BEEF-vdW predicts that a thin (100)-oriented layer of CoCdOS (slab thickness of about 11 Å, indexed in the ordered cell, Cd atoms nearest the surface replaced with Pb) (remark: doubtful: the cells may differ in a second way, such as a distortion that only some of them made, so their differences needn't come from the stated change) has a density of states within about 0.2 eV of the Fermi energy of 0.461 states/eV per atom, a degree of spin polarisation around E$_{F}$ of -76.42 % and a maximum site-projected spin moment of 2.245 Bohr magnetons.
DFT-HSE06 predicts that the (110) surface plane of gallium orthotantalate (GaTaO$_{4}$) (#12) (film thickness 3.6 Å) has a mean nearest-neighbour distance of 1.826 Å, a slab thickness d between the centres of the outermost atoms of 2.803 Å and a smallest interatomic separation of 1.785 Å.
MS0 gives an As substitutional on O (site 3 of 4) in mullite-type Al$_{4}$Bi$_{2}$O$_{9}$ (substituted fraction x = 1/18) (remark: doubtful: it includes the strain energy of another functional's geometry) a substitutional energy of 7.99 eV.
DFT-HSE06 gives the (11-20) surface plane of OsCoF$_{6}$ (#148) (film thickness 13.0 Å) an ionisation energy of 7.84 eV.
DFT-PBEsol gives the (010) surface plane of RuTiZr$_{2}$N$_{4}$ (#11) (film thickness 4.8 Å) an electron work function of 3.35 eV.
DFT-PBEsol gives a Ti substitutional on Hf in ZnNiRuHf (#47) (Ti doping level: 12.5%) a density of states within about 0.4 eV of the Fermi energy of 0.273 states/eV per atom.
DFT-PBEsol predicts that a neutral vacant Ga site in Ga$_{2}$BaB$_{2}$O$_{7}$ (#63) (24 atoms/cell) has a theoretical largest energy gap near the Fermi level of 3.174 eV and a theoretical energy of the lowest unoccupied state relative to the highest occupied state of 0.000 eV.
DFT-r2SCAN predicts that Au$_{3}$CuZrLi (#160) has a theoretical density of 11.96 g/cm3, a mean nearest-neighbour distance of 2.701 Å, a unit cell dimension a of 5.443 Å, a lattice parameter c of 12.21 Å, a mean interatomic distance between copper and its 6 nearest neighbouring atoms of 2.572 Å and a mean interatomic distance between gold and its 6 nearest neighbouring atoms of 2.672 Å.